Calculated properties

- Mg₂Sc₂MnS₆, thin (110)-oriented layer, about 10 Å thick, orientation given in the ordered crystal's axes, with selenium in place of the outermost sulfur: r2SCAN magnetic moment 0.45 μB per atom
- MnNb2S6 (C2/m): r2SCAN+rVV10 (remark: not the ground state) magnetic moment 0.32 μB per atom
- CuC₄N₂H₄Cl₂ (C2/m, monoclinic): r2SCAN+D3(BJ) magnetic moment 0.08 μB per atom
- CaPdMnGe₂ (I4̄m2, tetragonal): r2SCAN+rVV10 magnetic moment 0.74 μB per atom
- VCrFe₂ (F4̄3m, cubic): r2SCAN (remark: doubtful) magnetic moment 0.73 μB per atom
- inverse Heusler Fe₂CoAl: optB88-vdW magnetic moment 1.19 μB per atom
- Co₂Pt₃Ni₄ (C2/m, monoclinic): LDA magnetic moment 0.80 μB per atom
- CrPdAs (Pnma, orthorhombic), (001) facet, 15.1 Å thick layer: v2-sregTM magnetic moment 1.03 μB per atom
- Fe₈Co₄Si₃Ge (P4̄3m, cubic): PBEsol magnetic moment 1.22 μB per atom
- GdAl₂Si₂ (P3̄m1, trigonal), (112̄0) facet, 6.3 Å thick layer: r2SCAN magnetic moment 1.45 μB per atom
- Heusler MnPd₂In, (110) facet, 6.7 Å thick layer: r2SCAN magnetic moment 1.15 μB per atom
- Zr6FeNi (Fmmm): r2SCAN magnetic moment 0.16 μB per atom